Computed values

Calculations on Co1 O2 Pt1 in R$\bar{3}$m (delafossite-type structure, tensile loading along [10$\bar{1}$0], lateral and shear stresses relaxed to zero) with DFT (r2SCAN) yield a distance between the Co-O neighbours that the load stretches most (at 12.5% tensile strain) of 2.021 Å, a distance between the Co-O neighbours that the load stretches most (at 15% tensile strain) of 2.058 Å, a distance between the Co-O neighbours that the load stretches most (at 17.5% tensile strain) of 2.101 Å, a distance between the Co-O neighbours that the load stretches most (at 20% tensile strain) of 2.150 Å, a distance between the Co-O neighbours that the load stretches most (at 22.5% tensile strain) of 2.205 Å and a distance between the Co-O neighbours that the load stretches most (at 25% tensile strain) of 2.266 Å.